DFT results

HfZr₃ (space group Pmm2); WC; density of states within about 0.2 eV of the Fermi level: 1.045 states/eV per atom
silver lanthanum double molybdate (space group I4̄); DD-PBE0+SOC; calculated band gap: 4.76 eV
YRuGa (space group P-6m2); r2SCAN+SOC; density of states within about 0.2 eV of the Fermi level: 0.617 states/eV per atom; mean Fermi velocity: 5.042 10⁵ m/s
vanadous chloride (space group C2/m), [010], [001] shear strain component = +4.5%; MVS; net magnetic moment: 0.00 μB/atom
PtSBr2 (space group P21/m); vdW-DF-C09; lowest optical phonon at the zone centre (negative if imaginary): 57.67 cm⁻¹
Ti₄Co₃Cu (space group Pmmm), [100], [010] shear strain component = +4.5%; vdW-DF2; net magnetic moment: 0.23 μB/atom
La2Pd2SiAs (space group P-6m2); vdW-DF3-opt2 (remark: doubtful: it includes the strain energy of another functional's geometry); formation energy: -1.08 eV/atom
CdHg₂ZnTeS₃ (space group Amm2), [010], [001] shear strain component = +4.5%; HSE06 hybrid DFT; calculated band gap: 0.88 eV
Ta₂W₂O₁₁ (space group R3̄m); rVV10 (remark: without LO-TO splitting); highest zone-center phonon frequency: 1027 cm-1
Mn₂CoAl (space group F4̄3m); CHGNet 0.3.0 (machine-learned potential); lowest optical phonon at the zone centre (negative if imaginary): 154.9 cm⁻¹
In3GaAl2P6 (space group P-4m2); TM (remark: doubtful: it includes the strain energy of another functional's geometry); formation energy: -0.30 eV/atom
B₂Al₂P₃Sb (space group R3m); DFT (PBEsol); density of states within about 0.2 eV of the Fermi level: 0.255 states/eV per atom